Computed values

According to HISS, the vacancy-Zn pair (v$_\text{Ga}$–Zn$_\text{Ga}$) in InGaZnO$_{4}$ (P2/m) (ordered cation arrangement, net magnetization 3 μB (q = +1), 2 μB (q = 0), local-minimum rather than ground-state structure for q = +1) (remark: the same atoms are lower as another defect; such values missed their lab check) has an effective phonon energy (charge +1, along the +1/0 configuration coordinate) of 21 meV, a relaxation energy (charge 0, from the geometry of charge +1) of 1.52 eV, a Huang Rhys factor (charge 0, from the geometry of charge +1) of 48, an effective phonon energy (charge 0, along the +1/0 configuration coordinate) of 29 meV and an emission width at 0 K (electron capture at charge +1) of 0.51 eV.

At the HSE level, Tc on the Al site (Tc$_\text{Al}$) in alpha-Al$_{2}$O$_{3}$ (spin magnetic moments of 2 and 1 μB in charge states 0 and -1, respectively) (remark: such values missed their lab check) shows a relaxation energy (charge 0, from the geometry of charge -1) of 1.08 eV, a Huang Rhys factor (charge 0, from the geometry of charge -1) of 13, an effective phonon energy (charge 0, along the 0/-1 configuration coordinate) of 77 meV, a relaxation energy (charge -1, from the geometry of charge 0) of 1.07 eV, a Huang Rhys factor (charge -1, from the geometry of charge 0) of 13 and an effective phonon energy (charge -1, along the 0/-1 configuration coordinate) of 75 meV.

At the GGA-PBEsol level, Mo at the coincidence interface between Ru(0001) and β-Si$_{3}$N$_{4}$(0001) (interfacial solute density of one atom per 1.58 nm², 25:3 surface cells in coincidence at 30°, Si$_{3}$N$_{4}$ side strained by 2.6% and 2.6%) (remark: the same calculation in r2SCAN missed its lab check; an idealized interface, with no sites tried inside the Si3N4; the fracture surfaces are metastable; includes a transfer of charge that parted faces wouldn't have) shows a Rice-Wang change in the work of separation per solute atom (negative if embrittling) (solute on the Si3N4 fracture surface) of 1.99 eV.

According to GGA-PBEsol, the band of the twist of CH2 bonded to C and N (mixed with the rock of CH3 bonded to C; one mode per cell) at the reacting site after the step O-SiMe3* + SiH2(NEt2)2 → O-SiH2(NEt2)* + SiMe3(NEt2) (earlier: SiMe3(NMe2) binds at O-H and loses NMe2 as HNMe2) on (101) surface of α-cristobalite SiO$_{2}$ with 4.9 Q³ silanols/nm² (1.6 nm² surface cell) (remark: such values missed their lab check in r2SCAN+rVV10; the product may have lower forms) has a harmonic wavenumber of 1273 cm-1.

According to r2SCAN + harmonic transition-state theory, an O vacancy near the interface of SiO2 on the polar faces of 4H-SiC (5.2 Å into the amorphous SiO2 from interface 1, the Si face, (0001), of 4H-SiC against SiO2, total charge 0, reaction: Si-Si + a free H atom → Si• + H-Si, or a bridge of H) (remark: one path at one site in one model; more than one step, with one saddle converged; only H's modes are counted; no tunnelling; not checked against measurements) has a kinetic isotope effect on the reverse rate, hydrogen over deuterium (at 125 °C) of 4.5 and a kinetic isotope effect on the reverse rate, hydrogen over deuterium (at 400 °C) of 2.3.

According to rev-vdW-DF2//r2SCAN+rVV10, Si(OEt)4 adsorbed on bare hexagonal La2O3(0001) (0.83 intact molecules per nm²) (remark: not checked against measurements) has an adsorption energy (negative if bound) of -2.10 eV.

At the r2SCAN with a full core hole level, the O atom (of those within 4 Å) whose 1s level changes most at an O vacancy (charge 0) in amorphous oxide with a metal composition of In:Ga:Zn = 2:1:1 (remark: such values missed their lab check; a learned potential made the glass; some sites may ionize in a larger cell; some sites include a lasting rearrangement of the glass) shows an onset of the O K-edge absorption (where the cross-section reaches 0.25 Mb, with 1 eV broadening, calibrated to ZnO's measured peak, mean over the 3 sites where it's bonded to 3 In) of 531.05 eV, an onset of the O K-edge absorption (where the cross-section reaches 0.25 Mb, with 1 eV broadening, calibrated to ZnO's measured peak, mean over the 3 sites where it's bonded to 3 In and 1 Zn) of 531.39 eV, an onset of the O K-edge absorption (where the cross-section reaches 0.25 Mb, with 1 eV broadening, calibrated to ZnO's measured peak, mean over the 3 sites where it's bonded to 4 In) of 531.31 eV, an onset of the O K-edge absorption (where the cross-section reaches 0.25 Mb, with 1 eV broadening, calibrated to ZnO's measured peak, mean over the 3 sites where it's bonded to 1 In, 1 Ga and 2 Zn) of 531.84 eV and a centroid of the O K-edge absorption (over 528 to 548 eV, with 1 eV broadening, calibrated to ZnO's measured peak, mean over 33 sites) of 538.44 eV.

According to r2SCAN+rVV10, a 2-atom Pd cluster on Si(100)-(2×1):H with one H on each dimer atom (lowest-energy isomer located, incl. any surface reaction) (remark: this method missed its lab check; an atom lies within the surface; it reacts with the surface, and a lower structure may well be missing) has a binding energy per atom against isolated adatoms (positive if bound) of -0.05 eV and a binding energy per atom against free atoms (positive if bound) of 4.01 eV.

According to LDA on r2SCAN+rVV10 geometries, a wurtzite Al$_{0.67}$Sc$_{0.33}$N(0001) thin-film capacitor with its top and bottom Pt(111) electrodes shorted together (8 cation planes thick, ordered alloy with zigzag chains of the rarer cation, fcc Pt strained to fit the film, abrupt single-domain model, polarized from bottom to top, with one N vacancy in the layer of cation plane 3 from the bottom, one per 55 Å², neutral cell) (remark: not checked against measurements) has a vacancy formation energy (relative to N2 at 0 K, uncorrected) of 3.93 eV.

According to r²SCAN, the H-N pair (H$_\text{i}$–N$_\text{P}$) in GaP (charge -1, C2v symmetry, local vibrational mode: the highest of 6, an asymmetric Ga-H-Ga stretch) (remark: the cell may be too small) has a share of the mode's kinetic energy (on the defect's H) of 0.99 and an angle of the motion from a ⟨110⟩ direction (for the defect's H) of 1 degrees.

At the r²SCAN level, vacancy-assisted Pt migration in IrSi (Pnma) (at a Si lattice site with a paired Si vacancy, cell axes ordered b < a < c) (remark: not checked against measurements; an upper bound; activation energies built on it missed their lab check) shows a migration barrier (along [010]) of 0.79 eV, a upper bound on the migration barrier (in all three dimensions) of 1.98 eV and a top of the highest hop in which the guest moves (above the lowest guest-vacancy pair) of 0.25 eV.

According to r2SCAN on HSE06 geometries, the Nb-C pair (Nb$_\text{Zr}$–C$_\text{O}$) in monoclinic ZrO$_{2}$ (charge -2, spin 1/2, on the O site with 4 Zr at a mean 2.21 Å, about C1 symmetry, nucleus: C with 1 Nb at 2.02 Å and 3 Zr at 2.15 to 2.21 Å, part of the defect, 2.02 Å from the atom with the most spin) has a net spin on the atom (in its Voronoi cell) of -0.004 electrons.